Simulation summary

At the HSE06 level, 10H-SZn in No. 186 shows a calculated energy gap of 3.39 eV. Measurements on SZn (phase not stated) find a band gap of 3.68 eV (300 K). According to PBE, B2Co3V in No. 191 has a mean atomic volume of 9.5 Å³ per atom. According to PBE, PbCl4 in R-3m has a ρ of 2.96 g/cm^3, a signed distance to the hull of all other phases (positive above) of -5 meV/atom and a cohesive energy of the solid of 2.46 eV/atom. According to r2SCAN, MgPd2Y in No. 225 has a discrepancy between the Pd d states below EF and those of Cu of 0.44 eV. At the r²SCAN+rVV10 level, CuTaW2S6 in P63/mcm shows a net magnetic moment μ of 0.00 μB per atom. According to PBEsol against the same mixture, BiFe3Li2O8 in No. 212 (compare: mixture) has a formation energy with respect to competing phases (PBEsol) of -38 meV/atom. At the r2SCAN level, AgMoNaO4 in No. 63 shows a net magnetic moment μ of 0.00 μB per atom. At the r2SCAN level, CMg2 in No. 225 shows a net magnetic moment μ of 0.00 μB per atom.